Calculated properties

When α-In2Se3-like monolayer Ga2S3 (at +2% biaxial strain, in a form with sixfold metals and the middle anion centred (AbCaB), on the polar form's lattice) is calculated with r²SCAN+rVV10 (remark: not checked against measurements), the E − E_polar is 533.00 meV per 5-atom cell.
We ran r2SCAN on α-In2Se3-like monolayer In2S3 (at +2% biaxial strain, in a form with sixfold metals and the middle anion moved along a lattice vector, on the polar form's lattice) (remark: not checked against measurements) and found that its E − E_polar is 74.84 meV per 5-atom cell.